Simulation summary

With rev-vdW-DF2//r²SCAN+rVV10, we obtain for MoCl5 adsorbed on a full inhibitor layer of dichlorodimethylsilane (bound by SiMe2Cl2 + H* → SiC2H6Cl* + HCl; 2.8 per nm²) on amorphous SiO2 with 4.1 OH/nm² (A = 1.45 nm² per cell) (remark: not checked against measurements; one patch of a glass that a learned potential made; the slab has a lower form) a molecular adsorption energy (negative if bound) of -0.46 eV.